Calculated properties

amorphous multicomponent oxide with In, Ga and Zn cations in a mole ratio of 10:1:1, O atom (bonded to 3 In; 2.09 Å from the defect) at interstitial H (charge -1; as a hydroxyl; nearest metals Zn at 2.5 Å, In at 2.6 Å, In at 2.6 Å, In at 3.0 Å and In at 3.3 Å) by r²SCAN (remark: not checked against measurements; a learned potential made the glass; it may ionize in a larger cell; metals trap two of the electrons, and in HSE06 such forms are almost never as stable as charge +1; without the cell's charged background, about 0.2 eV higher per unit of positive charge; with the core hole its sign may differ) => initial-state ΔBE(O 1s) vs. the O mean in the defect-free film -0.19 eV, initial-state oxygen 1s core-electron binding energy minus that of the same atom without the defect 0.01 eV
a-InGaZnO$_4$ (cooling rate 3 K/ps), O atom (bonded to 1 In, 1 Ga and 1 Zn; to 1 In, 1 Ga and 2 Zn without the defect; 2.69 Å from the defect) at an O vacancy (charge +2; the missing O was bonded to 1 In, 1 Ga and 1 Zn; nearest metals Zn at 2.3 Å, Zn at 2.8 Å, Ga at 3.0 Å, Ga at 3.0 Å and In at 3.2 Å) by r²SCAN (remark: not checked against measurements; a learned potential made the glass; without the cell's charged background, about 0.2 eV higher per unit of positive charge; with the core hole its sign may differ) => initial-state ΔBE(O 1s) vs. the O mean in the defect-free film 0.86 eV, initial-state oxygen 1s core-electron binding energy minus that of the same atom without the defect 0.56 eV
amorphous multicomponent oxide with In, Ga and Zn cations in a mole ratio of 5:1:6, O atom (bonded to 2 In and 2 Zn; 3.37 Å from the defect) at an O vacancy (charge 0; the missing O was bonded to 1 In and 3 Zn; nearest metals In at 1.5 Å, Zn at 1.8 Å, Zn at 1.9 Å, Zn at 2.6 Å and Zn at 3.0 Å) by r²SCAN (remark: not checked against measurements; a learned potential made the glass; with the core hole its sign may differ) => initial-state ΔBE(O 1s) vs. the O mean in the defect-free film -0.04 eV, initial-state oxygen 1s core-electron binding energy minus that of the same atom without the defect 0.09 eV
amorphous multicomponent oxide with In, Ga and Zn cations in a mole ratio of 1:2:1, O atom (bonded to 2 In and 2 Zn; 3.38 Å from the defect) at an O vacancy (charge +2; the missing O was bonded to 2 In and 1 Ga; nearest metals Ga at 2.0 Å, In at 2.0 Å, In at 2.9 Å, In at 3.4 Å and Ga at 3.5 Å) by r²SCAN (remark: not checked against measurements; a learned potential made the glass; includes a lasting rearrangement of the glass; without the cell's charged background, about 0.2 eV higher per unit of positive charge; with the core hole its sign may differ) => initial-state ΔBE(O 1s) vs. the O mean in the defect-free film 0.35 eV, initial-state oxygen 1s core-electron binding energy minus that of the same atom without the defect 0.03 eV
amorphous multicomponent oxide with In, Ga and Zn cations in a mole ratio of 1:1:2, O atom (bonded to 2 In and 2 Zn; 3.56 Å from the defect) at interstitial H (charge -1; as H on metal; nearest metals Zn at 1.7 Å, In at 1.9 Å, Ga at 2.9 Å, Zn at 3.4 Å and Zn at 3.5 Å) by r²SCAN (remark: not checked against measurements; a learned potential made the glass; usually not the lowest form at this charge; without the cell's charged background, about 0.2 eV higher per unit of positive charge; with the core hole its sign may differ) => initial-state ΔBE(O 1s) vs. the O mean in the defect-free film 0.52 eV, initial-state oxygen 1s core-electron binding energy minus that of the same atom without the defect 0.02 eV
am-Ga$_2$O$_3$, O atom (bonded to 3 Ga; to 4 Ga without the defect; 3.20 Å from the defect) at interstitial H (charge -1; as a hydroxyl; nearest metals Ga at 2.0 Å, Ga at 2.5 Å, Ga at 2.5 Å, Ga at 3.1 Å and Ga at 3.7 Å) by r²SCAN (remark: not checked against measurements; a learned potential made the glass; metals trap two of the electrons, and in HSE06 such forms are almost never as stable as charge +1; without the cell's charged background, about 0.2 eV higher per unit of positive charge; with the core hole its sign may differ) => initial-state ΔBE(O 1s) vs. the O mean in the defect-free film 0.41 eV, initial-state oxygen 1s core-electron binding energy minus that of the same atom without the defect -0.28 eV
amorphous In-Zn mixed oxide with a molar In-to-Zn ratio of 5:1, O atom (neighbours Zn at 1.99 Å (which has 4 O), In at 2.04 Å (4 O), In at 2.19 Å (6 O), In at 2.35 Å (6 O); 3.23 Å from the defect) at an O vacancy holding one H (charge +1; as H on metal; the missing O was bonded to 3 In and 1 Zn; nearest metals In at 2.0 Å, Zn at 2.5 Å, In at 2.6 Å, In at 2.8 Å and In at 3.0 Å) by r²SCAN (remark: not checked against measurements; a learned potential made the glass; without the cell's charged background, about 0.2 eV higher per unit of positive charge; with the core hole its sign may differ) => initial-state ΔBE(O 1s) vs. the O mean in the defect-free film 0.72 eV, initial-state oxygen 1s core-electron binding energy minus that of the same atom without the defect 0.58 eV
amorphous Ga-Zn mixed oxide with a molar Ga-to-Zn ratio of 1:1, O atom (bonded to 2 Ga and 1 Zn; 2.66 Å from the defect) at an O vacancy holding two H (charge +2; as one H on metal and a hydroxyl; the missing O was bonded to 2 Ga and 2 Zn; nearest metals Ga at 1.8 Å, Zn at 2.6 Å, Zn at 2.9 Å, Ga at 3.0 Å and Zn at 3.1 Å) by r²SCAN (remark: not checked against measurements; a learned potential made the glass; without the cell's charged background, about 0.2 eV higher per unit of positive charge; with the core hole its sign may differ) => initial-state ΔBE(O 1s) vs. the O mean in the defect-free film 0.22 eV, initial-state oxygen 1s core-electron binding energy minus that of the same atom without the defect 0.28 eV
amorphous In-Zn mixed oxide with a molar In-to-Zn ratio of 1:3, O atom (bonded to 1 In and 3 Zn; 2.66 Å from the defect) at an O vacancy holding two H (charge 0; as two H on metals; the missing O was bonded to 3 In and 1 Zn; nearest metals In at 2.1 Å, Zn at 2.1 Å, In at 2.2 Å, In at 2.6 Å and Zn at 2.9 Å) by r²SCAN (remark: not checked against measurements; a learned potential made the glass; with the core hole its sign may differ) => initial-state ΔBE(O 1s) vs. the O mean in the defect-free film -0.25 eV, initial-state oxygen 1s core-electron binding energy minus that of the same atom without the defect 0.11 eV
amorphous Ga-Zn mixed oxide with a molar Ga-to-Zn ratio of 2:1, O atom (of a hydroxyl; neighbours Zn at 1.91 Å (which has 4 O), Zn at 1.95 Å (4 O), Zn at 2.07 Å (4 O); H at 1.017 Å; 1.02 Å from the defect) at interstitial H (charge +1; as a hydroxyl; nearest metals Zn at 2.2 Å, Zn at 2.4 Å, Zn at 2.5 Å, Ga at 2.7 Å and Zn at 2.9 Å) by r²SCAN (remark: not checked against measurements; a learned potential made the glass; without the cell's charged background, about 0.2 eV higher per unit of positive charge; with the core hole its sign may differ) => initial-state ΔBE(O 1s) vs. the O mean in the defect-free film 0.84 eV, initial-state oxygen 1s core-electron binding energy minus that of the same atom without the defect 2.07 eV
amorphous multicomponent oxide with In, Ga and Zn cations in a mole ratio of 2:1:1, O atom (bonded to 1 In, 1 Ga and 1 Zn; 3.25 Å from the defect) at an O vacancy (charge +2; the missing O was bonded to 1 In, 1 Ga and 1 Zn; nearest metals Ga at 2.1 Å, Zn at 2.1 Å, In at 2.3 Å, In at 3.7 Å and In at 3.8 Å) by r²SCAN (remark: not checked against measurements; a learned potential made the glass; without the cell's charged background, about 0.2 eV higher per unit of positive charge; with the core hole its sign may differ) => initial-state ΔBE(O 1s) vs. the O mean in the defect-free film 0.05 eV, initial-state oxygen 1s core-electron binding energy minus that of the same atom without the defect 0.12 eV
am-In$_2$O$_3$, O atom (bonded to 3 In; 3.94 Å from the defect) at interstitial H (charge -1; as H on metal; nearest metals In at 1.8 Å, In at 1.9 Å, In at 2.8 Å, In at 2.9 Å and In at 3.5 Å) by r²SCAN (remark: not checked against measurements; a learned potential made the glass; usually not the lowest form at this charge; without the cell's charged background, about 0.2 eV higher per unit of positive charge; with the core hole its sign may differ) => initial-state ΔBE(O 1s) vs. the O mean in the defect-free film -0.23 eV, initial-state oxygen 1s core-electron binding energy minus that of the same atom without the defect 0.29 eV
amorphous multicomponent oxide with In, Ga and Zn cations in a mole ratio of 2:2:1, O atom (bonded to 1 In, 2 Ga and 1 Zn; to 1 In and 2 Zn without the defect; 2.57 Å from the defect) at interstitial H (charge -1; as H on metal; nearest metals Zn at 1.6 Å, In at 2.0 Å, In at 3.3 Å, Ga at 3.4 Å and In at 3.6 Å) by r²SCAN (remark: not checked against measurements; a learned potential made the glass; usually not the lowest form at this charge; includes a lasting rearrangement of the glass; without the cell's charged background, about 0.2 eV higher per unit of positive charge; with the core hole its sign may differ) => initial-state ΔBE(O 1s) vs. the O mean in the defect-free film -0.40 eV, initial-state oxygen 1s core-electron binding energy minus that of the same atom without the defect -0.05 eV
amorphous In-Ga oxide (In:Ga = 1:1), O atom (bonded to 3 In; 3.47 Å from the defect) at an O vacancy holding one H (charge +1; as H on metal; the missing O was bonded to 2 In and 1 Ga; nearest metals In at 1.8 Å, In at 2.0 Å, Ga at 2.8 Å, In at 3.6 Å and Ga at 3.7 Å) by r²SCAN (remark: not checked against measurements; a learned potential made the glass; includes a lasting rearrangement of the glass; without the cell's charged background, about 0.2 eV higher per unit of positive charge; with the core hole its sign may differ) => initial-state ΔBE(O 1s) vs. the O mean in the defect-free film -0.28 eV, initial-state oxygen 1s core-electron binding energy minus that of the same atom without the defect -0.31 eV
amorphous multicomponent oxide with In, Ga and Zn cations in a mole ratio of 2:1:2, O atom (bonded to 1 In, 1 Ga and 1 Zn; 2.72 Å from the defect) at an O vacancy holding one H (charge -1; as H on metal; the missing O was bonded to 2 In and 2 Zn; nearest metals Zn at 2.0 Å, In at 2.1 Å, In at 2.3 Å, Zn at 2.4 Å and Ga at 2.7 Å) by r²SCAN (remark: not checked against measurements; a learned potential made the glass; it may ionize in a larger cell; metals trap two of the electrons, and in HSE06 such forms are almost never as stable as charge +1; without the cell's charged background, about 0.2 eV higher per unit of positive charge; with the core hole its sign may differ) => initial-state ΔBE(O 1s) vs. the O mean in the defect-free film 0.06 eV, initial-state oxygen 1s core-electron binding energy minus that of the same atom without the defect 0.50 eV
amorphous In-Ga mixed oxide with a molar In-to-Ga ratio of 1:2, O atom (bonded to 2 In and 1 Ga; to 2 In and 2 Ga without the defect; 3.84 Å from the defect) at an O vacancy holding two H (charge +2; as one H on metal and a hydroxyl; the missing O was bonded to 1 In and 2 Ga; nearest metals Ga at 1.8 Å, In at 2.1 Å, Ga at 2.2 Å, In at 3.3 Å and Ga at 3.6 Å) by r²SCAN (remark: not checked against measurements; a learned potential made the glass; the structure isn't a minimum in HSE06; without the cell's charged background, about 0.2 eV higher per unit of positive charge; with the core hole its sign may differ) => initial-state ΔBE(O 1s) vs. the O mean in the defect-free film -0.33 eV, initial-state oxygen 1s core-electron binding energy minus that of the same atom without the defect -0.31 eV